Simulation summary

compound & space group & case & method & remark & result & expt. \\
\hline
rhombohedral MnMgTe$_2$ & #160 & - & PET-OMat-S (machine-learned potential) & not the ground state & C$_{44}$ 9.95 GPa; Poisson's ratio from the Hill-averaged bulk and shear moduli 0.358; polycrystalline P-wave velocity 3.551 km/s; shear sound speed (polycrystalline) 1.671 km/s; Θ$_D$ (elastic) 174.0 K & - \\
tetragonal PtNi & #123 & fixed NiFe cell & PET-OMat-S (machine-learned potential) & - & C$_{44}$ 195.7 GPa; Poisson's ratio from the Hill-averaged bulk and shear moduli 0.353; polycrystalline P-wave velocity 6.251 km/s; shear sound speed (polycrystalline) 2.980 km/s; Θ$_D$ (elastic) 446.1 K & - \\
fluorite-type PtAl2 & Fm-3m & - & GGA-PBEsol & - & C$_{44}$ 46.70 GPa; Poisson's ratio from the Hill-averaged bulk and shear moduli 0.364; polycrystalline P-wave velocity 4.921 km/s; shear sound speed (polycrystalline) 2.276 km/s; Θ$_D$ (elastic) 296.4 K & - \\
HfTa2WC4 & R3m & - & MACE-MPA-0 (machine-learned potential) & - & C$_{44}$ 232.9 GPa; Poisson's ratio from the Hill-averaged bulk and shear moduli 0.268; polycrystalline P-wave velocity 6.616 km/s; shear sound speed (polycrystalline) 3.726 km/s; Θ$_D$ (elastic) 551.4 K & - \\
hexagonal FeSc$_5$Sb$_3$ & #193 & - & MACE-MPA-0 (machine-learned potential) & - & C$_{44}$ 27.43 GPa; Poisson's ratio from the Hill-averaged bulk and shear moduli 0.278; polycrystalline P-wave velocity 4.457 km/s; shear sound speed (polycrystalline) 2.473 km/s; Θ$_D$ (elastic) 295.0 K & - \\
Cd6S5Se & P3m1 & - & PET-MAD-S 1.6+D3(BJ) (machine-learned potential) & - & C$_{44}$ 11.75 GPa; Poisson's ratio from the Hill-averaged bulk and shear moduli 0.392; polycrystalline P-wave velocity 3.991 km/s; shear sound speed (polycrystalline) 1.681 km/s; Θ$_D$ (elastic) 192.3 K & - \\
cubic ordered LiIn$_{0.5}$Al$_{0.5}$ & #225 & - & GGA-PBE & - & C$_{44}$ 47.74 GPa; Poisson's ratio from the Hill-averaged bulk and shear moduli 0.273 & - \\
cubic Au & #225 & - & GGA-PBEsol & - & C$_{44}$ 37.69 GPa; Poisson's ratio from the Hill-averaged bulk and shear moduli 0.430; polycrystalline P-wave velocity 3.308 km/s; shear sound speed (polycrystalline) 1.160 km/s; Θ$_D$ (elastic) 151.8 K & C44 42 GPa (fcc), Poisson's ratio 0.422 (cast), longitudinal speed of sound 3.25 km/s, transverse speed of sound 1200 m/s, or 1.2 km/s (293 K, hard drawn), Debye temperature 165 K (fcc, 0 K, calorimetric) \\
ZrPtGe & F-43m & - & DFT-LDA & - & C$_{44}$ 80.60 GPa; Poisson's ratio from the Hill-averaged bulk and shear moduli 0.331; polycrystalline P-wave velocity 4.972 km/s; shear sound speed (polycrystalline) 2.499 km/s; Θ$_D$ (elastic) 313.1 K & - \\
Y2GaN3 & I4/mmm & - & PET-OMat-S (machine-learned potential) & - & C$_{44}$ 101.6 GPa; Poisson's ratio from the Hill-averaged bulk and shear moduli 0.223; polycrystalline P-wave velocity 6.795 km/s; shear sound speed (polycrystalline) 4.058 km/s; Θ$_D$ (elastic) 561.0 K & - \\
rhombohedral NbTi$_4$N$_5$ & #166 & - & PET-OMat-S (machine-learned potential) & - & C$_{44}$ 170.9 GPa & - \\
TaNbC2 & P4/mmm & - & PET-OMat-S (machine-learned potential) & - & C$_{44}$ 130.4 GPa; Poisson's ratio from the Hill-averaged bulk and shear moduli 0.266; polycrystalline P-wave velocity 6.922 km/s; shear sound speed (polycrystalline) 3.910 km/s; Θ$_D$ (elastic) 576.6 K & - \\